Computed values

We ran transition-state theory on r2SCAN+rVV10 (no better than guessing on published processes) on the initial uptake of tricarbonyl(trimethylenemethane)ruthenium after the inhibitor aniline (100 Pa; a full layer wherever it stays) on bare (100) face of TiN vs. amorphous SiO2 with 4.1 OH per nm² (precursor gas at 10 Pa) (remark: this method missed its lab check on sticking probabilities; first steps on ideal surfaces, not a film's selectivity; one patch of a glass that a learned potential made; the reference surface relaxed to a lower form; the slab has a lower form; this approach missed its lab check on selectivity; uptake on TiN(100) is rough) and found that its log₁₀ of the uptake selectivity ratio, TiN(100) over SiO2, at 150 °C is -48.8.